{"formula": "Sr4TiRuO8", "sg": "Cmmm", "xc": "r²SCAN-L", "density of states N(E) averaged over approximately E_F ± 0.4 eV [states/eV per atom]": 0.231, "spin polarization ratio near the Fermi energy [%]": -96.58, "maximum local spin moment [μ_B]": 1.371}
{"formula": "La4IrO7", "sg": "C2/m", "case": "-1.5% uniaxial strain along [010]", "xc": "DFT (PBEsol)", "density of states N(E) averaged over approximately E_F ± 0.4 eV [states/eV per atom]": 0.166, "strain energy E_s [meV/atom]": 2.852, "uniaxial stress (tension positive) [GPa]": -3.872}
{"formula": "Sr₁₂Ag₂MgIn", "sg": "Cmmm, No. 65", "xc": "optB88-vdW", "density of states N(E) averaged over approximately E_F ± 0.4 eV [states/eV per atom]": 0.905}
{"formula": "Cu2CdSnS3Se", "sg": "Cm", "case": "Cm order with 50% unlike pairs", "xc": "r²SCAN-L", "density of states N(E) averaged over approximately E_F ± 0.4 eV [states/eV per atom]": 0.278}
{"formula": "SnSi₆C₂Ge₅", "sg": "R3m, No. 160", "xc": "r2SCAN meta-GGA", "density of states N(E) averaged over approximately E_F ± 0.4 eV [states/eV per atom]": 0.056}
{"formula": "Sc₂Ni₂Ge₃", "sg": "Cmcm, No. 63", "case": "-1.5% biaxial strain in the (001) plane, other dimensions held", "xc": "DFT (PBEsol)", "density of states N(E) averaged over approximately E_F ± 0.4 eV [states/eV per atom]": 0.446, "strain energy E_s [meV/atom]": 6.649, "mean in-plane normal stress in the tension-positive convention [GPa]": -4.784}
{"formula": "Re₄Se₅Te₃", "sg": "P3m1, No. 156", "xc": "r²SCAN+D3(BJ)", "density of states N(E) averaged over approximately E_F ± 0.4 eV [states/eV per atom]": 0.788}
{"formula": "Ni₂Pd₄Cu₃In₃", "sg": "P3m1, No. 156", "case": "at 6 GPa", "xc": "AM05", "remark": "doubtful: the average over energy may be far from the value at the Fermi level itself, and can even change the other way", "density of states N(E) averaged over approximately E_F ± 0.4 eV [states/eV per atom]": 0.549}
{"formula": "In12C2P3N", "sg": "P1", "case": "+2.4% biaxial strain in the (001) plane", "xc": "HSE06 hybrid DFT", "density of states N(E) averaged over approximately E_F ± 0.4 eV [states/eV per atom]": 0.218, "strain energy E_s [meV/atom]": 6.262, "mean in-plane normal stress in the tension-positive convention [GPa]": 2.057}
{"formula": "Sb6SeS5", "sg": "P1", "case": "at 2 GPa", "xc": "DFT-LDA", "density of states N(E) averaged over approximately E_F ± 0.4 eV [states/eV per atom]": 0.177}
{"formula": "NbSi7C3Ge5", "sg": "R3m", "xc": "HSE06 hybrid DFT", "density of states N(E) averaged over approximately E_F ± 0.4 eV [states/eV per atom]": 0.136}
{"formula": "Si₆C₅Sn", "sg": "P3m1, No. 156", "xc": "LDA+SOC", "density of states N(E) averaged over approximately E_F ± 0.4 eV [states/eV per atom]": 0.246}
{"formula": "ScHf₂Fe₉", "sg": "R3̄m, No. 166", "case": "+4.5% biaxial strain in the (0001) plane", "xc": "OFR2", "density of states N(E) averaged over approximately E_F ± 0.4 eV [states/eV per atom]": 0.807, "spin polarization ratio near the Fermi energy [%]": 0.23, "maximum local spin moment [μ_B]": 2.280}
{"formula": "HfTiSn4Al6", "sg": "I-42m", "case": "on the lattice of HfTiGa4Al6", "xc": "v2-sregTM", "density of states N(E) averaged over approximately E_F ± 0.4 eV [states/eV per atom]": 0.377}
{"formula": "SnIn2Se4", "sg": "R-3m", "case": "R-3m order with 20% unlike pairs", "xc": "rev-vdW-DF2", "density of states N(E) averaged over approximately E_F ± 0.4 eV [states/eV per atom]": 0.272, "configurational energy relative to the ordered R3̄m structure containing 40% unlike pairs [meV/atom]": 2.001}
{"formula": "W₂ZrPd₄Ge₂Si₂", "sg": "Immm, No. 71", "xc": "WC", "density of states N(E) averaged over approximately E_F ± 0.4 eV [states/eV per atom]": 0.577}
{"formula": "Y₂Cu₃Al", "sg": "R3̄m, No. 166", "xc": "optPBE-vdW", "density of states N(E) averaged over approximately E_F ± 0.4 eV [states/eV per atom]": 0.658}
{"formula": "tantalum disulfide", "sg": "Fmm2, No. 42", "case": "started as Cmm2", "xc": "LDA+SOC", "density of states N(E) averaged over approximately E_F ± 0.4 eV [states/eV per atom]": 0.620, "energy difference ΔE with respect to the Fmm2 phase [meV/atom]": -0.10}
{"formula": "CrPt4", "sg": "P-1", "case": "-3.6% biaxial strain in the (100) plane", "xc": "r2SCAN meta-GGA", "density of states N(E) averaged over approximately E_F ± 0.4 eV [states/eV per atom]": 1.066, "maximum local spin moment [μ_B]": 2.984}
{"formula": "Hf₃Pd₄Si₄", "sg": "Immm, No. 71", "case": "on the lattice of Hf3Ni4Si4", "xc": "DFT (PBEsol)", "density of states N(E) averaged over approximately E_F ± 0.4 eV [states/eV per atom]": 0.266}
{"formula": "W₂CoIr", "sg": "Pmma, No. 51", "case": "-2.25% biaxial strain in the (010) plane", "xc": "DFT-LDA", "density of states N(E) averaged over approximately E_F ± 0.4 eV [states/eV per atom]": 0.768}
{"formula": "TaNbCo₄", "sg": "P3̄m1, No. 164", "xc": "HISS", "density of states N(E) averaged over approximately E_F ± 0.4 eV [states/eV per atom]": 0.379, "spin polarization ratio near the Fermi energy [%]": 14.58, "maximum local spin moment [μ_B]": 2.169}
{"formula": "Ge6Si5C5", "sg": "Cm", "case": "at 2 GPa", "xc": "WC", "density of states N(E) averaged over approximately E_F ± 0.4 eV [states/eV per atom]": 0.225}
{"formula": "Ag₂FeSiS₄", "sg": "Pc, No. 7", "case": "spins up-down-up-down", "xc": "DFT-LDA", "density of states N(E) averaged over approximately E_F ± 0.4 eV [states/eV per atom]": 0.375, "maximum local spin moment [μ_B]": 2.922, "relative energy ΔE (FM start = 0) [meV per Fe atom]": -10.26}
{"formula": "BiAsSe", "sg": "Pnma", "xc": "DFT (PBEsol)", "density of states N(E) averaged over approximately E_F ± 0.4 eV [states/eV per atom]": 0.135}
{"formula": "SrIrRhO₆", "sg": "P312, No. 149", "xc": "DFT-LDA", "density of states N(E) averaged over approximately E_F ± 0.4 eV [states/eV per atom]": 0.733, "spin polarization ratio near the Fermi energy [%]": 7.00, "maximum local spin moment [μ_B]": 0.566}
{"formula": "Hf₂ZrCo₄Ge₂Si₂", "sg": "Immm, No. 71", "xc": "r²SCAN+rVV10", "density of states N(E) averaged over approximately E_F ± 0.4 eV [states/eV per atom]": 0.597}
{"formula": "V₂Ta₃Si₄", "sg": "P2₁/c, No. 14", "xc": "HSE06 hybrid DFT", "density of states N(E) averaged over approximately E_F ± 0.4 eV [states/eV per atom]": 0.474}
{"formula": "Zr₈Ru₃Pd", "sg": "P4/mmm, No. 123", "xc": "BLYP", "density of states N(E) averaged over approximately E_F ± 0.4 eV [states/eV per atom]": 0.833}
{"formula": "TaHf₇N₄", "sg": "P3m1, No. 156", "case": "+1.6% biaxial strain in the (0001) plane, other dimensions held", "xc": "r2SCAN meta-GGA", "density of states N(E) averaged over approximately E_F ± 0.4 eV [states/eV per atom]": 0.516, "strain energy E_s [meV/atom]": 11.36, "mean in-plane normal stress in the tension-positive convention [GPa]": 7.313}
{"formula": "Mn₃Pt", "sg": "P4̄m2, No. 115", "case": "+4.5% biaxial strain in the (100) plane", "xc": "DFT-LDA", "density of states N(E) averaged over approximately E_F ± 0.4 eV [states/eV per atom]": 1.151, "maximum local spin moment [μ_B]": 2.539, "experiment": "unstrained Mn3Pt (cubic, Pm-3m): ordered moment = 3 μB (for Mn, 77 K)"}
{"formula": "W₄ReMo₃Sn₄", "sg": "Amm2, No. 38", "case": "+1.5% biaxial strain in the (100) plane", "xc": "DFT (PBEsol)", "density of states N(E) averaged over approximately E_F ± 0.4 eV [states/eV per atom]": 0.438, "strain energy E_s [meV/atom]": 8.078, "mean in-plane normal stress in the tension-positive convention [GPa]": 4.351}